Relaxed structures from a DFT study of the Zn vacancy at the Zn core of the 30° Shockley partial in ZnSe (F-43m)

They can include metastable forms and reference structures, such as a clean host or a free molecule. Learned potentials proposed many of the starting structures, and made any amorphous part.

The defect in the dipole's cell (Se288Zn287, charge -2), relaxed in r2SCAN:
575
Lattice="21.4935 -19.6491 0.9503 20.2659 19.6491 -1.1305 0 0 16.0278" pbc="T T T"
Se 11.005 9.379 -0.532
Zn 27.24 10.259 -0.524
Se 27.238 12.689 -0.485
Se 15.691 6.112 -0.377
Se 22.665 6.131 -0.355
Zn 24.959 6.972 -0.418
Se 17.988 9.385 -0.376
Se 24.938 9.415 -0.434
Zn 13.321 10.193 -0.434
Zn 20.3 10.209 -0.376
Se 13.35 12.66 -0.426
Se 20.314 12.664 -0.352
Zn 15.67 13.464 -0.359
Zn 22.629 13.501 -0.386
Zn 22.735 3.677 -0.273
Zn 18.002 6.926 -0.346
Se 22.666 15.949 -0.317
Zn 18.063 16.757 -0.266
Se 25.255 -0.438 -0.083
Zn 20.624 0.399 -0.086
Zn 13.697 0.39 -0.034
Zn 27.524 0.453 -0.019
Se 16.164 -3.693 0.144
Zn 18.456 -2.868 0.081
Zn 25.465 -2.93 0.214
Se 13.92 -6.97 0.329
Se 27.871 -6.93 0.26
Zn 30.181 -5.988 0.331
Zn 11.548 -2.864 0.287
Se 30.103 -3.571 0.38
Zn 9.293 -6.148 0.54
Se 9.274 -3.732 0.613
Zn 32.415 -2.957 0.581
Se 37.229 -3.721 0.668
Zn 4.724 -2.848 0.748
Se 39.681 -0.428 0.809
Se 4.804 -0.399 0.855
Se 32.722 -0.418 0.868
Zn 37.393 0.403 0.864
Zn 9.393 0.284 1.049
Zn 2.538 0.433 0.953
Se 37.578 2.858 1.062
Zn 5.122 3.687 1.192
Zn 33.074 3.785 1.207
Se 33.068 6.208 1.271
Zn 30.645 0.656 1.394
Se 9.817 2.764 1.365
Se 30.756 3.041 1.441
Zn 7.519 6.921 1.397
Se 12.165 6.046 1.536
Zn 28.412 7.026 1.455
Se 28.408 9.454 1.467
Zn 26.085 13.512 1.533
Zn 12.174 3.541 1.589
Se 26.13 6.161 1.581
Zn 14.477 6.889 1.612
Zn 21.492 6.943 1.648
Se 14.491 9.363 1.575
Se 21.466 9.395 1.624
Zn 16.806 10.186 1.624
Zn 23.773 10.228 1.578
Se 16.836 12.649 1.643
Se 23.774 12.672 1.608
Se 16.958 2.849 1.723
Se 23.902 2.852 1.734
Zn 19.258 3.664 1.742
Zn 26.172 3.715 1.65
Se 19.187 6.121 1.663
Zn 19.154 13.476 1.656
Se 19.21 15.934 1.727
Zn 21.534 16.778 1.701
Se 28.699 -0.521 1.867
Se 21.793 -0.421 1.928
Zn 17.154 0.397 1.914
Zn 24.095 0.39 1.903
Se 14.883 -0.427 1.971
Se 24.251 -16.763 2.106
Zn 19.632 -15.948 2.136
Se 19.628 -3.682 2.094
Se 26.747 -3.612 2.127
Zn 14.977 -2.87 2.137
Zn 21.943 -2.88 2.079
Se 19.702 -13.496 2.208
Se 26.661 -13.498 2.222
Zn 22.027 -12.667 2.189
Se 22.045 -10.214 2.209
Zn 17.418 -9.39 2.248
Zn 24.371 -9.385 2.225
Se 17.385 -6.949 2.227
Se 24.363 -6.939 2.187
Zn 19.696 -6.13 2.177
Zn 26.673 -6.01 2.223
Zn 15.121 -12.646 2.294
Se 29.02 -10.252 2.315
Se 15.106 -10.213 2.328
Zn 12.752 -6.137 2.334
Se 12.705 -3.718 2.285
Zn 31.334 -9.401 2.402
Se 31.342 -6.941 2.351
Zn 10.46 -9.39 2.48
Se 10.447 -6.966 2.528
Zn 33.657 -6.155 2.517
Se 33.718 -3.688 2.582
Zn 8.134 -2.824 2.626
Se 5.828 -3.708 2.735
Zn 36.046 -2.914 2.669
Se 36.214 -0.439 2.849
Zn 40.85 0.417 2.82
Se 1.374 -0.411 2.947
Zn 6.015 0.374 2.866
Zn 33.941 0.429 2.878
Se 8.224 -0.464 2.975
Zn 36.46 3.704 3.077
Se 6.262 2.845 3.195
Se 34.145 2.872 3.187
Zn 31.907 7.018 3.291
Zn 8.664 3.517 3.38
Se 8.671 6.038 3.404
Se 29.589 6.231 3.445
Zn 29.548 3.812 3.452
Zn 10.987 6.888 3.515
Se 11.001 9.369 3.466
Zn 27.24 10.258 3.483
Se 27.237 12.688 3.522
Se 13.434 2.799 3.632
Se 15.688 6.105 3.625
Zn 24.96 6.971 3.589
Se 17.986 9.383 3.629
Se 24.938 9.414 3.575
Zn 13.318 10.189 3.568
Zn 20.299 10.208 3.629
Se 13.349 12.658 3.573
Zn 15.669 13.463 3.646
Zn 22.628 13.5 3.621
Se 27.331 2.88 3.654
Zn 15.73 3.639 3.7
Zn 22.736 3.676 3.728
Se 22.665 6.13 3.653
Zn 17.999 6.923 3.657
Se 20.313 12.663 3.654
Se 22.666 15.949 3.692
Zn 18.062 16.757 3.737
Zn 27.538 0.415 3.766
Se 20.443 2.852 3.758
Se 11.444 -0.511 3.86
Se 18.33 -0.417 3.935
Se 25.26 -0.432 3.92
Zn 20.621 0.398 3.914
Zn 25.467 -2.929 4.013
Zn 13.654 0.326 3.977
Se 20.768 -16.777 4.13
Zn 23.104 -15.943 4.112
Se 16.156 -3.687 4.15
Se 23.116 -3.679 4.1
Zn 18.452 -2.867 4.088
Se 23.174 -13.486 4.188
Zn 18.562 -12.668 4.22
Zn 25.51 -12.666 4.219
Se 18.569 -10.22 4.246
Se 25.536 -10.207 4.231
Zn 20.887 -9.396 4.212
Se 20.864 -6.947 4.184
Se 27.88 -6.916 4.233
Zn 16.216 -6.127 4.232
Zn 23.186 -6.13 4.172
Se 30.235 -3.618 4.205
Se 16.245 -13.498 4.284
Zn 13.943 -9.394 4.34
Zn 27.867 -9.37 4.293
Se 13.916 -6.963 4.332
Zn 30.209 -6.03 4.349
Zn 11.565 -2.845 4.327
Se 11.627 -10.204 4.467
Zn 9.288 -6.133 4.551
Se 9.272 -3.723 4.611
Zn 32.498 -3.01 4.638
Se 37.228 -3.72 4.667
Zn 4.723 -2.85 4.758
Se 39.681 -0.428 4.812
Se 32.773 -0.451 4.884
Se 4.803 -0.401 4.877
Zn 37.393 0.405 4.859
Zn 2.537 0.43 4.964
Se 37.579 2.858 5.067
Zn 5.11 3.689 5.184
Zn 33.069 3.776 5.206
Se 33.063 6.2 5.277
Zn 30.728 0.628 5.388
Se 9.898 2.77 5.437
Se 30.748 3.012 5.441
Zn 7.513 6.928 5.372
Se 12.184 6.088 5.541
Zn 28.411 7.022 5.46
Se 28.407 9.45 5.475
Zn 26.092 13.518 5.538
Zn 12.206 3.61 5.586
Zn 26.171 3.707 5.646
Se 26.131 6.154 5.588
Zn 14.498 6.906 5.616
Se 14.498 9.375 5.58
Se 21.467 9.397 5.631
Zn 16.813 10.191 5.629
Zn 23.774 10.232 5.585
Se 16.839 12.654 5.649
Se 23.778 12.677 5.615
Se 16.952 2.85 5.726
Se 23.901 2.853 5.743
Zn 19.253 3.665 5.746
Se 19.185 6.122 5.669
Zn 21.49 6.944 5.654
Zn 19.157 13.479 5.662
Se 19.208 15.936 5.733
Zn 21.531 16.78 5.707
Zn 10.273 0.284 5.766
Se 21.794 -0.418 5.935
Se 28.692 -0.435 5.897
Zn 17.154 0.4 5.925
Zn 24.092 0.397 5.89
Se 14.884 -0.43 5.988
Se 24.244 -16.764 6.113
Zn 19.634 -15.947 6.141
Se 19.63 -3.681 6.101
Se 26.652 -3.667 6.129
Zn 29.02 -2.95 6.131
Zn 21.941 -2.873 6.082
Se 19.703 -13.495 6.216
Se 26.657 -13.495 6.223
Zn 22.029 -12.666 6.195
Se 22.047 -10.212 6.216
Zn 24.375 -9.391 6.227
Se 17.386 -6.949 6.232
Se 24.365 -6.936 6.191
Zn 19.696 -6.13 6.181
Zn 26.701 -6.126 6.216
Zn 14.986 -2.87 6.156
Zn 15.117 -12.649 6.298
Se 15.103 -10.215 6.333
Se 29.017 -10.247 6.308
Zn 17.416 -9.391 6.253
Zn 12.755 -6.152 6.349
Se 12.717 -3.733 6.303
Zn 31.343 -9.439 6.412
Se 31.363 -6.971 6.368
Zn 10.46 -9.396 6.486
Se 10.447 -6.972 6.531
Zn 33.683 -6.19 6.535
Se 33.767 -3.715 6.624
Zn 8.165 -2.854 6.646
Se 5.843 -3.697 6.742
Zn 36.094 -2.911 6.687
Zn 40.845 0.419 6.826
Se 8.213 -0.435 6.904
Se 36.234 -0.438 6.86
Zn 5.98 0.448 6.874
Zn 33.972 0.443 6.877
Se 1.367 -0.41 6.954
Zn 36.466 3.707 7.082
Se 6.274 2.887 7.192
Se 34.147 2.879 7.192
Zn 31.907 7.015 7.297
Zn 8.673 3.63 7.368
Se 8.664 6.106 7.399
Se 29.59 6.223 7.449
Zn 29.556 3.806 7.457
Zn 11.001 6.888 7.533
Se 11.01 9.368 7.485
Zn 27.239 10.258 7.49
Se 27.237 12.688 7.529
Se 13.445 2.829 7.638
Se 15.69 6.112 7.635
Zn 24.959 6.969 7.594
Se 17.987 9.385 7.637
Se 24.937 9.413 7.581
Zn 13.329 10.178 7.582
Zn 20.299 10.21 7.636
Se 13.363 12.648 7.594
Zn 22.628 13.502 7.627
Se 27.334 2.879 7.662
Zn 15.749 3.65 7.713
Zn 22.732 3.678 7.735
Se 22.664 6.131 7.659
Zn 18.001 6.926 7.666
Se 20.313 12.665 7.661
Zn 15.683 13.459 7.658
Se 22.665 15.95 7.697
Se 20.44 2.854 7.764
Zn 18.075 16.758 7.751
Se 11.451 -0.464 7.937
Se 18.335 -0.418 7.942
Se 25.251 -0.427 7.931
Zn 20.623 0.403 7.922
Zn 27.51 0.437 7.867
Zn 13.696 0.39 7.979
Se 20.767 -16.776 8.137
Zn 23.103 -15.943 8.122
Se 23.129 -3.678 8.103
Zn 18.457 -2.867 8.096
Zn 25.458 -2.893 8.104
Se 23.175 -13.486 8.196
Zn 18.563 -12.665 8.226
Zn 25.514 -12.675 8.228
Se 25.533 -10.212 8.24
Zn 20.888 -9.395 8.218
Se 20.867 -6.943 8.19
Zn 16.219 -6.132 8.239
Zn 23.189 -6.134 8.183
Se 16.165 -3.693 8.16
Se 16.245 -13.496 8.29
Se 18.569 -10.217 8.252
Zn 13.944 -9.401 8.348
Zn 27.871 -9.415 8.307
Se 13.92 -6.971 8.344
Se 27.87 -6.942 8.257
Zn 30.2 -6.126 8.342
Se 30.208 -3.634 8.267
Zn 11.546 -2.864 8.301
Se 11.626 -10.207 8.474
Zn 9.291 -6.148 8.554
Se 9.272 -3.732 8.626
Zn 32.548 -2.94 8.604
Se 37.242 -3.724 8.689
Zn 4.723 -2.848 8.762
Se 39.687 -0.427 8.824
Se 4.803 -0.399 8.869
Se 32.773 -0.429 8.881
Zn 37.402 0.409 8.875
Zn 2.536 0.432 8.967
Zn 9.392 0.284 9.062
Se 37.579 2.861 9.075
Zn 5.122 3.685 9.206
Zn 33.075 3.78 9.216
Se 33.064 6.202 9.284
Zn 30.735 0.649 9.411
Se 9.816 2.763 9.379
Zn 7.52 6.909 9.412
Se 30.749 3.023 9.456
Zn 28.412 7.02 9.466
Se 28.408 9.448 9.48
Zn 26.084 13.512 9.546
Zn 12.174 3.538 9.604
Se 12.166 6.042 9.553
Se 26.131 6.153 9.594
Zn 14.479 6.883 9.628
Se 14.494 9.356 9.594
Se 21.465 9.395 9.638
Zn 16.81 10.182 9.64
Zn 23.772 10.229 9.591
Se 23.773 12.672 9.621
Se 16.956 2.849 9.736
Se 23.9 2.853 9.749
Zn 26.169 3.709 9.663
Se 19.185 6.122 9.676
Zn 21.49 6.943 9.661
Se 16.841 12.646 9.661
Zn 19.159 13.476 9.672
Se 19.214 15.934 9.746
Zn 21.537 16.779 9.717
Zn 19.254 3.666 9.755
Se 21.792 -0.419 9.943
Se 28.697 -0.415 9.933
Zn 17.152 0.398 9.927
Zn 24.083 0.401 9.922
Se 14.881 -0.427 9.984
Se 24.25 -16.763 10.12
Zn 19.635 -15.946 10.149
Se 19.636 -3.681 10.108
Zn 21.947 -2.874 10.095
Se 19.702 -13.494 10.222
Se 26.66 -13.499 10.237
Zn 22.028 -12.666 10.202
Se 22.046 -10.211 10.223
Zn 24.373 -9.396 10.238
Se 17.388 -6.948 10.241
Se 24.361 -6.938 10.203
Zn 19.698 -6.13 10.191
Zn 26.692 -6.141 10.249
Se 26.641 -3.671 10.158
Zn 14.975 -2.87 10.15
Zn 28.974 -2.907 10.224
Zn 15.119 -12.649 10.307
Se 29.019 -10.257 10.33
Se 15.105 -10.215 10.342
Zn 17.418 -9.39 10.262
Zn 12.751 -6.138 10.348
Se 12.704 -3.719 10.298
Zn 31.341 -9.439 10.422
Se 31.356 -6.959 10.376
Zn 10.459 -9.393 10.493
Se 10.446 -6.969 10.541
Zn 33.686 -6.185 10.54
Se 33.736 -3.705 10.615
Zn 8.133 -2.824 10.64
Se 5.827 -3.708 10.748
Zn 36.079 -2.912 10.692
Zn 40.851 0.418 10.837
Se 36.23 -0.439 10.866
Zn 6.014 0.374 10.88
Zn 33.974 0.446 10.911
Se 8.223 -0.465 10.989
Se 1.375 -0.411 10.963
Zn 36.467 3.708 11.092
Se 6.262 2.845 11.209
Se 34.146 2.882 11.202
Zn 31.908 7.016 11.306
Zn 8.664 3.514 11.395
Se 8.671 6.037 11.42
Zn 29.552 3.81 11.482
Se 29.589 6.226 11.457
Zn 10.988 6.882 11.533
Se 11.003 9.366 11.49
Zn 27.239 10.258 11.495
Se 27.237 12.687 11.534
Se 13.434 2.798 11.647
Se 15.688 6.103 11.641
Zn 24.957 6.971 11.6
Se 17.988 9.381 11.645
Se 24.937 9.414 11.586
Zn 13.322 10.18 11.587
Zn 20.3 10.208 11.644
Se 13.354 12.651 11.598
Zn 22.629 13.5 11.635
Se 27.332 2.878 11.673
Zn 15.729 3.637 11.716
Zn 22.731 3.678 11.747
Se 22.664 6.13 11.666
Zn 17.999 6.921 11.673
Se 20.315 12.662 11.67
Zn 15.676 13.46 11.664
Se 22.668 15.949 11.708
Se 20.439 2.853 11.771
Zn 18.066 16.757 11.756
Se 11.443 -0.511 11.874
Se 18.328 -0.417 11.947
Se 25.249 -0.429 11.944
Zn 20.617 0.401 11.933
Zn 27.507 0.44 11.942
Zn 13.653 0.325 11.991
Se 20.768 -16.776 12.144
Zn 23.104 -15.943 12.127
Se 23.129 -3.679 12.113
Zn 18.45 -2.866 12.1
Se 23.173 -13.486 12.203
Zn 18.564 -12.666 12.234
Zn 25.509 -12.671 12.235
Se 25.531 -10.209 12.249
Zn 20.889 -9.395 12.229
Se 20.867 -6.944 12.198
Zn 16.215 -6.127 12.245
Zn 23.189 -6.134 12.205
Se 16.155 -3.687 12.161
Zn 25.458 -2.893 12.168
Se 16.246 -13.495 12.299
Se 18.57 -10.218 12.26
Zn 27.866 -9.403 12.319
Se 13.915 -6.964 12.345
Se 27.866 -6.934 12.274
Se 30.197 -3.625 12.274
Zn 11.564 -2.845 12.34
Zn 13.942 -9.395 12.353
Zn 30.196 -6.118 12.365
Se 11.627 -10.206 12.48
Zn 9.287 -6.133 12.565
Se 9.271 -3.724 12.624
Zn 32.54 -2.932 12.623
Se 37.23 -3.723 12.692
Zn 4.724 -2.849 12.773
Se 39.682 -0.428 12.829
Se 4.804 -0.401 12.892
Se 32.762 -0.423 12.892
Zn 37.397 0.408 12.887
Zn 2.538 0.431 12.98
Se 37.58 2.86 13.083
Zn 5.11 3.689 13.198
Zn 33.071 3.78 13.23
Se 33.064 6.203 13.292
Zn 30.714 0.645 13.434
Zn 7.513 6.928 13.389
Se 9.898 2.77 13.452
Se 30.749 3.024 13.47
Zn 28.41 7.024 13.474
Se 28.407 9.452 13.486
Zn 12.207 3.61 13.602
Se 12.184 6.088 13.558
Se 26.128 6.159 13.598
Zn 14.499 6.905 13.632
Se 14.499 9.374 13.599
Se 21.468 9.397 13.645
Zn 16.814 10.191 13.645
Zn 23.775 10.232 13.598
Se 23.779 12.677 13.629
Zn 26.092 13.518 13.552
Se 16.952 2.849 13.741
Zn 26.163 3.716 13.674
Se 19.185 6.121 13.684
Zn 21.49 6.944 13.669
Se 16.84 12.652 13.666
Zn 19.157 13.478 13.678
Se 19.209 15.935 13.75
Zn 21.532 16.78 13.723
Zn 10.274 0.284 13.781
Se 23.898 2.851 13.755
Zn 19.253 3.664 13.763
Se 21.789 -0.419 13.946
Zn 17.154 0.399 13.94
Zn 24.087 0.396 13.95
Se 14.884 -0.43 14.001
Se 28.691 -0.426 13.955
Se 24.244 -16.764 14.128
Se 19.627 -3.682 14.109
Zn 21.937 -2.874 14.104
Zn 19.636 -15.946 14.157
Se 19.703 -13.494 14.23
Se 26.657 -13.495 14.238
Zn 22.029 -12.666 14.211
Se 22.046 -10.212 14.231
Se 17.385 -6.949 14.245
Se 24.362 -6.936 14.215
Zn 19.695 -6.13 14.199
Se 26.652 -3.66 14.183
Zn 14.986 -2.87 14.169
Zn 15.118 -12.648 14.314
Se 15.103 -10.214 14.347
Se 29.016 -10.247 14.332
Zn 17.416 -9.391 14.268
Zn 24.373 -9.391 14.252
Zn 26.695 -6.12 14.283
Se 12.716 -3.732 14.316
Zn 29.033 -2.95 14.333
Zn 31.337 -9.422 14.428
Se 31.345 -6.95 14.39
Zn 12.754 -6.152 14.362
Zn 10.46 -9.395 14.5
Se 10.447 -6.972 14.544
Zn 33.669 -6.17 14.544
Se 33.726 -3.698 14.626
Zn 8.165 -2.854 14.66
Zn 36.062 -2.913 14.7
Se 5.844 -3.697 14.756
Zn 40.845 0.418 14.844
Se 8.214 -0.435 14.918
Se 36.221 -0.438 14.874
Zn 5.982 0.448 14.889
Zn 33.957 0.438 14.945
Se 1.367 -0.411 14.969
Zn 36.465 3.708 15.1
Se 6.274 2.888 15.206
Se 34.148 2.882 15.21
Zn 31.907 7.018 15.315
Zn 8.673 3.632 15.382
Se 8.665 6.108 15.414
Zn 29.545 3.817 15.494
Se 29.588 6.235 15.463
Zn 10.999 6.9 15.546
Se 13.446 2.829 15.652
Se 27.325 2.892 15.671
Zn 15.75 3.65 15.729
Se 20.441 2.852 15.778
Se 11.452 -0.464 15.951
Se 18.335 -0.419 15.955
Zn 23.104 -15.943 16.137
Se 23.113 -3.678 16.111
Se 20.767 -16.776 16.152
Se 23.176 -13.486 16.211
Zn 18.563 -12.666 16.241
Zn 25.514 -12.671 16.244
Zn 20.887 -9.395 16.236
Se 20.861 -6.946 16.204
Zn 23.183 -6.128 16.216
Se 16.245 -13.495 16.305
Se 18.568 -10.218 16.266
Se 25.535 -10.212 16.257
Zn 27.868 -9.385 16.33
Zn 16.219 -6.132 16.253
Zn 13.944 -9.399 16.363
Se 11.627 -10.203 16.488
